Computed values

Within r2SCAN, Sr2PdAgN (space group P4/mmm) is found to have a Sr-site Vzz of -13.6 ×10²¹ V/m², a (Vxx − Vyy)/Vzz at the Sr site of 0.13, a magnitude of the Sr quadrupole coupling constant of 101 MHz, a highest-frequency Sr NQR line of 16.7 MHz, an Ag-site Vzz of -4.17 ×10²¹ V/m² and a (Vxx − Vyy)/Vzz at the Ag site of 0.00.
Within r2SCAN, Rh6IrGa (space group P4/mmm, no. 123) is found to have a Ga-site Vzz of -0.41 ×10²¹ V/m², a (Vxx − Vyy)/Vzz at the Ga site of 0.00, a magnitude of the Ga quadrupole coupling constant of 1.68 MHz and a highest-frequency Ga NQR line of 0.839 MHz.
C5N5S3Cl (space group P21/c) was studied in r2SCAN+rVV10, where its Cl-site Vzz equals 36.4 ×10²¹ V/m², its (Vxx − Vyy)/Vzz at the Cl site equals 0.19, its magnitude of the Cl quadrupole coupling constant equals 71.9 MHz and its highest-frequency Cl NQR line equals 36.2 MHz.
Within r2SCAN, BaHg2F8 (space group I422, no. 97) is found to have a Ba-site Vzz of -10.5 ×10²¹ V/m², a (Vxx − Vyy)/Vzz at the Ba site of 0.00, a magnitude of the Ba quadrupole coupling constant of 59.9 MHz, a highest-frequency Ba NQR line of 29.9 MHz, a F-site Vzz of 18.3 ×10²¹ V/m² and a (Vxx − Vyy)/Vzz at the F site of 0.12.
CaCo4Sb12 (space group Im-3) was studied in r2SCAN, where its Ca-site Vzz equals 0.00 ×10²¹ V/m², its Co-site Vzz equals -0.76 ×10²¹ V/m², its (Vxx − Vyy)/Vzz at the Co site equals 0.00, its magnitude of the Co quadrupole coupling constant equals 7.71 MHz, its highest-frequency Co NQR line equals 1.65 MHz and its Sb-site Vzz equals -14.9 ×10²¹ V/m².
Within r2SCAN+rVV10, K2TlSnCl5 (space group Cmc21) is found to have a Tl-site Vzz of 9.92 ×10²¹ V/m², a (Vxx − Vyy)/Vzz at the Tl site of 0.45, a Sn-site Vzz of -9.97 ×10²¹ V/m² and a (Vxx − Vyy)/Vzz at the Sn site of 0.50.
Within r2SCAN+U, Eu2FeSbO6 (space group C2/m, no. 12) is found to have a Fe-site Vzz of 16.6 ×10²¹ V/m², a (Vxx − Vyy)/Vzz at the Fe site of 0.00, a Sb-site Vzz of 2.28 ×10²¹ V/m², a (Vxx − Vyy)/Vzz at the Sb site of 0.82, a magnitude of the Sb quadrupole coupling constant of 29.9 MHz and a highest-frequency Sb NQR line of 8.16 MHz.
Within r2SCAN+rVV10, InRhI6 (space group C2, no. 5) is found to have an In-site Vzz of 1.99 ×10²¹ V/m², a (Vxx − Vyy)/Vzz at the In site of 0.30, a magnitude of the In quadrupole coupling constant of 37.1 MHz, a highest-frequency In NQR line of 6.14 MHz, a Rh-site Vzz of 1.24 ×10²¹ V/m² and a (Vxx − Vyy)/Vzz at the Rh site of 0.72.
Within r2SCAN, Na2Zr4(AsO4)3(PO4)3 (space group R32, no. 155) is found to have a Na-site Vzz of -0.72 ×10²¹ V/m², a (Vxx − Vyy)/Vzz at the Na site of 0.00, a magnitude of the Na quadrupole coupling constant of 1.80 MHz, a highest-frequency Na NQR line of 0.899 MHz, an As-site Vzz of 1.24 ×10²¹ V/m² and a (Vxx − Vyy)/Vzz at the As site of 0.52.
Mg2Co2P (space group P4/mbm, no. 127) was studied in r2SCAN, where its Mg-site Vzz equals 2.12 ×10²¹ V/m², its (Vxx − Vyy)/Vzz at the Mg site equals 0.33, its magnitude of the Mg quadrupole coupling constant equals 10.2 MHz, its highest-frequency Mg NQR line equals 2.99 MHz, its Co-site Vzz equals 2.54 ×10²¹ V/m² and its (Vxx − Vyy)/Vzz at the Co site equals 0.44.
Ra3CeSe7 (space group Imm2, no. 44) was studied in r2SCAN+rVV10, where its Ce-site Vzz equals -4.29 ×10²¹ V/m² and its (Vxx − Vyy)/Vzz at the Ce site equals 0.21.
V3RuRh4 (space group Amm2) was studied in r2SCAN, where its Ru-site Vzz equals -2.48 ×10²¹ V/m², its (Vxx − Vyy)/Vzz at the Ru site equals 0.45, its magnitude of the Ru quadrupole coupling constant equals 27.5 MHz and its highest-frequency Ru NQR line equals 7.96 MHz.
Within r2SCAN, La5Sn (space group C2/m) is found to have a Sn-site Vzz of 3.48 ×10²¹ V/m² and a (Vxx − Vyy)/Vzz at the Sn site of 0.63.
Within r2SCAN, Ac6WO12 (space group R-3, no. 148) is found to have an Ac-site Vzz of -42.2 ×10²¹ V/m², a (Vxx − Vyy)/Vzz at the Ac site of 0.62, a W-site Vzz of 14.1 ×10²¹ V/m² and a (Vxx − Vyy)/Vzz at the W site of 0.00.
Ac2CdZrO6 (space group P21/c, no. 14) was studied in r2SCAN, where its Cd-site Vzz equals -1.24 ×10²¹ V/m², its (Vxx − Vyy)/Vzz at the Cd site equals 0.91, its Ac-site Vzz equals -27.0 ×10²¹ V/m², its (Vxx − Vyy)/Vzz at the Ac site equals 0.19, its Zr-site Vzz equals 1.97 ×10²¹ V/m² and its (Vxx − Vyy)/Vzz at the Zr site equals 0.63.
NiRh2Cu (space group P4mm, no. 99) was studied in r2SCAN, where its Ni-site Vzz equals -1.46 ×10²¹ V/m², its (Vxx − Vyy)/Vzz at the Ni site equals 0.00, its magnitude of the Ni quadrupole coupling constant equals 5.71 MHz, its highest-frequency Ni NQR line equals 2.85 MHz, its Cu-site Vzz equals 0.58 ×10²¹ V/m² and its (Vxx − Vyy)/Vzz at the Cu site equals 0.00.
Within r2SCAN, Hf4ZnGeC2 (space group P-6m2, no. 187) is found to have a Zn-site Vzz of -12.5 ×10²¹ V/m², a (Vxx − Vyy)/Vzz at the Zn site of 0.00, a magnitude of the Zn quadrupole coupling constant of 36.8 MHz, a highest-frequency Zn NQR line of 11.0 MHz, a Ge-site Vzz of -21.0 ×10²¹ V/m² and a (Vxx − Vyy)/Vzz at the Ge site of 0.00.
Y7Ru6Sn23 (space group P-3m1) was studied in r2SCAN, where its Ru-site Vzz equals 2.83 ×10²¹ V/m², its (Vxx − Vyy)/Vzz at the Ru site equals 0.32, its magnitude of the Ru quadrupole coupling constant equals 31.5 MHz and its highest-frequency Ru NQR line equals 9.26 MHz.
Within r2SCAN, SrCa2BN3 (space group P4/mmm, no. 123) is found to have a Sr-site Vzz of 15.0 ×10²¹ V/m², a (Vxx − Vyy)/Vzz at the Sr site of 0.00, a magnitude of the Sr quadrupole coupling constant of 110 MHz, a highest-frequency Sr NQR line of 18.4 MHz, a Ca-site Vzz of -0.20 ×10²¹ V/m² and a (Vxx − Vyy)/Vzz at the Ca site of 0.00.
Within r2SCAN+rVV10, CeSc2I6 (space group C2/m, no. 12) is found to have a Sc-site Vzz of 1.34 ×10²¹ V/m², a (Vxx − Vyy)/Vzz at the Sc site of 0.49, a magnitude of the Sc quadrupole coupling constant of 7.15 MHz and a highest-frequency Sc NQR line of 1.49 MHz.
Ba2Pd(AsO4)2 (space group C2/m) was studied in r2SCAN, where its Ba-site Vzz equals -6.33 ×10²¹ V/m², its (Vxx − Vyy)/Vzz at the Ba site equals 0.44, its magnitude of the Ba quadrupole coupling constant equals 36.1 MHz, its highest-frequency Ba NQR line equals 18.6 MHz, its As-site Vzz equals 5.36 ×10²¹ V/m² and its (Vxx − Vyy)/Vzz at the As site equals 0.90.
Within r2SCAN, Y3Mg3CuAgAu (space group P-6, no. 174) is found to have an Y-site Vzz of 3.18 ×10²¹ V/m², a (Vxx − Vyy)/Vzz at the Y site of 0.36, a Mg-site Vzz of -0.30 ×10²¹ V/m², a (Vxx − Vyy)/Vzz at the Mg site of 0.05, a magnitude of the Mg quadrupole coupling constant of 1.46 MHz and a highest-frequency Mg NQR line of 0.438 MHz.
Within r2SCAN+U+rVV10, KTl2TiBr6 (space group P-1) is found to have a Ti-site Vzz of 8.42 ×10²¹ V/m², a (Vxx − Vyy)/Vzz at the Ti site of 0.18, a magnitude of the Ti quadrupole coupling constant of 50.3 MHz and a highest-frequency Ti NQR line of 10.7 MHz.
TlCaVCl6 (space group P312) was studied in r2SCAN+U+rVV10, where its V-site Vzz equals 7.37 ×10²¹ V/m², its (Vxx − Vyy)/Vzz at the V site equals 0.00, its magnitude of the V quadrupole coupling constant equals 9.27 MHz, its highest-frequency V NQR line equals 1.99 MHz, its Cl-site Vzz equals 8.77 ×10²¹ V/m² and its (Vxx − Vyy)/Vzz at the Cl site equals 0.52.